Calculated properties

DFT-r2SCAN predicts that GaAl₈ (I4/mmm, tetragonal) has a shortest Al–Al bond length of 2.80 angstrom and a distance between the nearest gallium and aluminum atoms of 2.83 angstrom.
DFT-r2SCAN gives ordered Mg₀.₅Cd₀.₅O (Pmmn, orthorhombic) a modulus of elasticity in shear of 77.1 GPa, a Young's modulus E of 198 GPa, a Poisson's ratio of 0.29, a ρ_calc of 6.22 g/cm³, a bulk modulus (K) of 155 GPa and a Ranganathan–Ostoja-Starzewski anisotropy index of 0.12.